DFT results

1. GaAl4PSb4 [Imm2], (100) surface, 4.3 Å film: HISS CBM depth below vacuum 3.6 eV
2. AlRh2Ta [P4/mmm, tetragonal]: DFT (PBEsol) elastic modulus C13 172.6 GPa, elastic modulus C33 363.7 GPa, elastic modulus C44 137.0 GPa, VRH Poisson's ratio 0.287, longitudinal wave speed cL in a polycrystal 5.718 km/s, transverse elastic wave velocity in the polycrystal 3.125 km/s
3. CoPt, (001)-oriented film, thickness: approx. 7 Å: DFT (PBEsol) magnetic moment 1.1 μB/atom
4. ilmenite-type O3TiZn [R-3, rhombohedral], substitutional Ir impurity at the Ti site, 1-in-8 replacement: HSE06 hybrid DFT unit-cell parameter a 5.076 angstrom, lattice parameter c 13.96 angstrom, average distance from the dopant site to its 6 nearest neighbors 2.006 angstrom, relative change in volume per atom 0.634 %
5. Se3Sn2 [R-3m, rhombohedral], freestanding sheet, number of layers: 2: rVV10 density of states N(E) averaged over approximately EF ± 0.2 eV 0.479 states/eV per atom
6. IrMg3Zn8 [Cm, monoclinic], neutral C interstitial, 36-site supercell: r2SCAN meta-GGA maximum change in position of a host atom 0.553 angstrom
7. AuSb(11-20) slab [R-3m, rhombohedral], 8.2 Å thick layer: rev-vdW-DF2 (remark: doubtful: it includes the strain energy of another functional's geometry) surface energy γ 0.7 J/m²
8. AgAl5Co2Cu2 [Cm, monoclinic], neutral Cu interstitial, relative to the pure elements, supercell of 30 atoms: HSE06 hybrid DFT (remark: doubtful: it includes the strain energy of another functional's geometry) formation energy E_f 0.0 eV
9. Sr3AuIn3Ge2 [P-62m], (10-10) surface, 6.5 Å film: vdW-DF3-opt2 E_vac − EF 3.3 eV
10. AlGaSe4Sr(1 0 1) slab [P4/nbm, tetragonal], 4.8 Å thick layer: r2SCAN meta-GGA CBM depth below vacuum 3.1 eV
11. MgSSe2Zn2 [P3m1, trigonal]: PET-MAD-S 1.6 (machine-learned potential) cell volume per atom 23 Å³ per atom
12. SnTi3 [Pm-3m, cubic], substitutional K impurity at the Ti site, 1-in-24 replacement: PET-OMat-S (machine-learned potential) substitution energy 3.7 eV
13. Fe4MnNi2Pt3 [C2/m, monoclinic], substitutional Cu impurity at the Ni site, 1-in-6 replacement: r²SCAN+rVV10 density of states N(E) averaged over approximately EF ± 0.4 eV 0.595 states/eV per atom, spin polarization near EF -54.68 %, total magnetization of the cell 55.61 μ_B, largest atomic spin magnetic moment 3.810 μ_B
14. WTiO4 [Pmc21]: r2SCAN meta-GGA formation energy -2.4 eV per atom
15. AgGaPdPt [P4mm, tetragonal]: HSE06 hybrid DFT density of states N(E) averaged over approximately EF ± 0.4 eV 0.205 states/eV per atom
16. Cd2MgO7Zn4 [Cm, monoclinic], neutral Zn antisite on the Cd site (site 1 of 2), relative to the pure elements, supercell of 42 atoms: DFT (PBEsol) formation energy E_f -0.7 eV
17. AlCCo2Ru [P4/mmm, tetragonal]: DFT (PBEsol) elastic modulus C13 128.1 GPa, elastic modulus C33 574.0 GPa, elastic modulus C44 114.9 GPa, largest atomic spin magnetic moment 0.421 μ_B, VRH Poisson's ratio 0.270
18. HfMoN2 [Pnma, orthorhombic]: r²SCAN+SOC (remark: doubtful: it includes the strain energy of another functional's geometry) formation energy -1.3 eV per atom
19. Ag5Al3 [R3m, rhombohedral], substitutional Cd impurity at the Ag site (site 4 of 5), 1-in-20 replacement: DFT (PBEsol) (remark: doubtful) density of states N(E) averaged over approximately EF ± 0.4 eV 0.275 states/eV per atom
20. Se6Ti2Zr, freestanding sheet: HISS (remark: doubtful) CBM depth below vacuum 5.0 eV
21. Cd5MgS6 [R3, rhombohedral], neutral F interstitial, relative to the pure elements, supercell of 24 atoms: r²SCAN+D3(BJ) formation energy E_f -1.7 eV
22. BaPt4Si4, (100)-oriented film, film thickness ~13 Å, plane indexed on the ordered lattice, Cu replacing the outermost Pt atoms: r2SCAN meta-GGA density of states N(E) averaged over approximately EF ± 0.2 eV 0.250 states/eV per atom
23. S9SeSn4Ti [Cm, monoclinic], freestanding sheet, number of layers: 2: EV93 CBM depth below vacuum 5.3 eV
24. IO2PbSb(1 0 0) slab [Cmcm, orthorhombic], 11.5 Å thick layer: HSE06 hybrid DFT surface energy γ 0.3 J/m²